Simulation summary

r2SCAN gives monoclinic La₂Zn₂N₃ (C2/m) a reflectance dip wavelength of 620 nm and a dip reflectivity R_dip of 24 %. r2SCAN predicts that trigonal Hf₂NiPd₃Al₂ (P3m1) has a reflectance dip wavelength of 620 nm and a dip reflectivity R_dip of 34 %. r2SCAN predicts that tetragonal MgHf₄In₅ (P4/mmm) has a reflectance dip wavelength of 490 nm and a dip reflectivity R_dip of 51 %. r2SCAN gives rhombohedral SrBiO₃ (R-3c) a reflectance dip wavelength of 720 nm and a dip reflectivity R_dip of 1 %. r2SCAN predicts that orthorhombic Mg₂InSn₃ (Cmmm) has a reflectance dip wavelength of 490 nm and a dip reflectivity R_dip of 76 %. r2SCAN gives tetragonal Y₄Rh₂Zn (P4/mmm) a reflectance dip wavelength of 520 nm and a dip reflectivity R_dip of 32 %. r2SCAN gives Ca2Al (I4/mmm) a reflectance dip wavelength of 470 nm and a dip reflectivity R_dip of 41 %. r2SCAN predicts that hexagonal Re₆CoPd (P-6m2) has a reflectance dip wavelength of 600 nm and a dip reflectivity R_dip of 55 %. r2SCAN gives orthorhombic Mg₅InGa₂ (Imm2) a reflectance dip wavelength of 660 nm and a dip reflectivity R_dip of 79 %. r2SCAN predicts that YScNiRu (P4mm) has a reflectance dip wavelength of 470 nm and a dip reflectivity R_dip of 41 %. r2SCAN predicts that MnPdAuIn (F-43m) has a reflectance dip wavelength of 460 nm and a dip reflectivity R_dip of 32 %. r2SCAN gives ScTaRu (I4/mmm) a reflectance dip wavelength of 570 nm and a dip reflectivity R_dip of 51 %.